Simulation summary

| Compound | Space group | Theory | Result |
|---|---|---|---|
| tetragonal Si3Ge (112) [diamond structure (110)]/rhombohedral ZnSnF6 (01-12) heterointerface | - | r2SCAN+rVV10 with HSE06 band edges | valence-band edge of Si3Ge above that of ZnSnF6 5.34 eV; conduction-band edge of Si3Ge above that of ZnSnF6 -0.157 eV |
| Ta2Si | P63/mmc | DFT-r2SCAN | net magnetic moment μ 0.00 Bohr magnetons per atom |